Calculated properties

tetragonal CsMnBr4 (space group P4/mbm) by r2SCAN+U+rVV10 -> magnetic moment 0.0 μB/atom
AlSbO4 (space group Cmmm) by a calculation of effective masses (r2SCAN on HSE06's structure, without spin-orbit coupling) -> hole mass in the lightest direction 1.06 mₑ, hole mass in the heaviest direction 1.77 mₑ, holes' distance to the next band at their edge 0.69 eV, electrons' least distance to the next band, among the states near their edge 3.54 eV, holes' least distance to the next band, among the states near their edge 0.60 eV
corundum-type Rh2O3 by r²SCAN -> share of the lattice thermal conductivity that is tunnelling between modes at 300 K by the Boltzmann equation in r2SCAN 0.0 %, ratio of the best direction's lattice thermal conductivity to the worst's at 300 K by the Boltzmann equation in r2SCAN 1.01, lattice thermal conductivity in its worst direction at 300 K by the Boltzmann equation in r2SCAN 66.47 W/(m K), mean width of the phonons, as a share of their frequency, at 300 K by the Boltzmann equation in r2SCAN 0.4 %, lattice thermal conductivity in its best direction at 300 K by the Boltzmann equation in r2SCAN 66.81 W/(m K), free path beyond which half of the heat is carried at 300 K by the Boltzmann equation in r2SCAN 172.6 nm
orthorhombic NdRu2B2 (space group Fddd) by PBEsol, quasi-harmonic to first order -> mean linear thermal expansion at 300 K by PBEsol 5.0 10⁻⁶/K, mean linear thermal expansion from 300 to 1000 K by PBEsol 6.0 10⁻⁶/K, mean Grüneisen parameter at 300 K by PBEsol 1.17, thermal pressure coefficient at 300 K by PBEsol 2.75 MPa/K
PbBiAuF8 (space group I-4) by G0W0@r2SCAN (with r2SCAN's spin-orbit coupling added) -> computed least direct gap by G0W0 with spin-orbit coupling 4.95 eV, computed excess of the least direct gap over the band gap by G0W0 with spin-orbit coupling 0.00 eV
tetragonal Li9Pb7 (space group P4/mmm), wavelength: 633, thickness: 10 by r²SCAN -> chroma C* 5, share of sunlight that a flat surface absorbs 14 %, share of daylight that a film 10 nm thick passes 34 %, width of the hyperbolic range of photon energy 0.00 eV
Sc3P (space group Pnma) by r²SCAN -> volume 21 Å³/atom
cubic Na2TiTeO6 (space group Fm-3m) by HSE -> computed band gap 3.5 eV
rhombohedral Li2CoScO4 (space group R-3m) by r2SCAN+rVV10 -> volume 9 Å³/atom
orthorhombic K2TeS2 (space group Cmc21) by r2SCAN, of the electrons alone, at long wavelengths -> birefringence 0.825, refractive index 2.393
tetragonal MgAuGa4 (space group I4/mcm), wavelength: 633, thickness: 10 by PBEsol, for the best-conducting or the mean polarisation -> energy of the lowest plasmon for the best-conducting or the mean polarisation 13.60 eV
MoO3 (space group Pm) by r2SCAN, of the electrons alone, at long wavelengths -> birefringence 0.442, refractive index 2.250 [experiment: MoO3 (Pnma): refractive index = 2.3]
rhombohedral KCl2F (space group R3m) by HSE -> formation energy -1.4 eV/atom
CaZn2Al3 (space group P6/mmm) by r²SCAN -> volume 19 Å³/atom
monoclinic HgTaO3 (space group C2/m) by HSE -> computed band gap 3.8 eV
cubic Zr2RuRh (space group Fm-3m) by r²SCAN -> formation energy -0.7 eV/atom
cubic Li2TlSn (space group Fm-3m) by r²SCAN -> volume 20 Å³/atom
Hf3ZnN (space group Cmcm) by r2SCAN+rVV10 -> width of the hyperbolic range of photon energy 0.00 eV, chroma C* 5, lightness L* 75, redness a* -2, yellowness b* 5, least plasma energy over polarisations 2.70 eV
orthorhombic LiGe2SbTe4 (space group Cmmm), temperature: 300 by PET-OMAD, anharmonic (SCPH), static frequency at 300 K (on a structure that the potential relaxed and DFT didn't) -> static frequency of the lowest optical mode at Γ at 300 K by SCPH in a learned potential -5 cm⁻¹
tetragonal KThNbO5 (space group P4/nmm) by r²SCAN -> formation energy -3.2 eV/atom
rhombohedral K4CdP2 (space group R-3m) by r²SCAN -> computed band gap 1.2 eV
hexagonal TmZn5 (space group P6/mmm) by r²SCAN -> shear modulus 60 GPa, Young's modulus 148 GPa
tetragonal SrNiCuAs2 (space group I-4m2) by r²SCAN -> resistivity at 300 K of a square wire 8 nm wide in r2SCAN 46.9 μΩ cm
cubic Mg2GeO4 (space group Fd-3m) by DD-r2SCANH with spin-orbit coupling -> computed band gap 7.0 eV [experiment: Mg2GeO4 (spinel, Fd-3m): optical gap = 5.1 eV (film, spectroscopic ellipsometry)]
cubic Ca4Ni7Ge6 (space group Im-3m) by r²SCAN -> density 6.05 g/cm³, energy above competing phases 101 meV/atom, cohesive energy 4.21 eV/atom, states at Fermi level 0.39 per eV per atom
orthorhombic ZnTe2O5 (space group Pbcn) by r2SCAN with independent particles and HSE06's gap, where absorption reaches 1 per μm (remark: 0.48 eV above the gap) -> photon energy at which absorption reaches 1 per μm 3.82 eV
monoclinic Lu2Te7 (space group C2/m) by r2SCAN+rVV10 -> largest atomic moment 0.20 μB, size of the spin polarisation at Fermi level 0.0 %
rhombohedral NaSn2As2 (space group R-3m) by r2SCAN+rVV10 -> ratio of the second-greatest to the greatest of the three principal plasma energies 1
hexagonal Zr2B2S (space group P63/mmc) by GGA-PBE -> volume 13 Å³/atom
orthorhombic CrSeBr (space group Pmmn) by r2SCAN+rVV10 -> electron effective mass 0.62 m_e
cubic InCl (space group Fm-3m) by r2SCAN+rVV10 -> density 3.96 g/cm³, energy above competing phases 96 meV/atom, cohesive energy 2.89 eV/atom [experiment: InCl (P213): cohesive energy = 2.95 eV per atom; InCl (β (yellow, cubic), P213): density = 4.24 g/cm³]
orthorhombic RbLiTiO3 (space group Cmcm) by r²SCAN -> magnetic moment 0.0 μB/atom